Computed values

Within PBEsol+D3(BJ), SnSiO4 (No. 65) (biaxially strained by +2% in the (001) plane) is found to have a mean electron effective mass of 0.26 m_e. MgHgZn2Te4 (No. 115) was studied in PBEsol, where its mean electron effective mass equals 0.06 m_e. Within mBJ, BiTaO4 (No. 65) (remark: doubtful) is found to have a mean electron effective mass of 0.43 m_e. NaLiTaNbO6 (No. 146) was studied in PBEsol, where its mean electron effective mass equals 1.08 m_e. Within PBEsol, a sheet of MoSe2 (remark: doubtful) is found to have a mean electron effective mass of 0.54 m_e. Within PBE, Zn7S3Se2Te2 (No. 44) is found to have a mean electron effective mass of 0.11 m_e. Within PBE, WMoO6 (No. 51) (remark: doubtful: the gap is so narrow that the bands may be inverted) is found to have a mean electron effective mass of 0.23 m_e. SnSi5C6 (P3m1) was studied in GFN1-xTB (tight binding), where its mean electron effective mass equals 0.83 m_e. Experimentally, unstrained GaN (wurtzite, P63mc) has an electron mass of 0.2 m_e (at band edge). Within r2SCAN+D3(BJ)-ATM, wurtzite GaN (P63mc) (+0.75% biaxial strain in the (0001) plane) is found to have a mean electron effective mass of 0.18 m_e. LaSnAlTiO6 (No. 216) (-1% [111] uniaxial strain) was studied in PBE (remark: doubtful: the cell's symmetry or starting geometry may have kept it from a lower structure), where its mean electron effective mass equals 1.45 m_e. SnGe3Si2N8 (No. 6) (+1.6% [100] uniaxial strain) was studied in PBE+D3(BJ), where its mean electron effective mass equals 0.31 m_e. Within GFN1-xTB (tight binding), Ag2ClI (No. 156) is found to have a mean electron effective mass of 0.69 m_e. Sn2TiSiO8 (No. 119) was studied in revPBE, where its mean electron effective mass equals 0.43 m_e. Within LDA, Al4SbAs2P (No. 111) is found to have a mean electron effective mass of 0.20 m_e. Ba3SrO4 (No. 221) was studied in optB88-vdW, where its mean electron effective mass equals 0.49 m_e. Within r2SCAN, Al2TaNbS8 (C2) is found to have a mean electron effective mass of 0.80 m_e. WMo3O12 (Pm) was studied in rev-vdW-DF2, where its mean electron effective mass equals 0.88 m_e. Na2BaMgPNO8 (No. 143) (uniaxially strained by +3.6% along [11-20], zero transverse strain) was studied in PBE, where its mean electron effective mass equals 0.60 m_e. Within LAK, In2ScAlN4 (No. 82) (at the lattice parameters of In2GaAlN4) is found to have a mean electron effective mass of 0.35 m_e. Within r2SCAN, YNbO4 (Cmmm) (at 12 GPa) is found to have a mean electron effective mass of 0.83 m_e. PbCaO2 (No. 51) was studied in PBE+D3, where its mean electron effective mass equals 0.26 m_e. Within PBE, CdB2ZrO6 (No. 148) is found to have a mean electron effective mass of 0.66 m_e. Cd7S3Se2Te2 (No. 44) (biaxially strained by -0.5% in the (010) plane) was studied in PBE+D3(BJ), where its mean electron effective mass equals 0.07 m_e. GeSi2N4 (Cc) was studied in PBE, where its mean electron effective mass equals 0.43 m_e.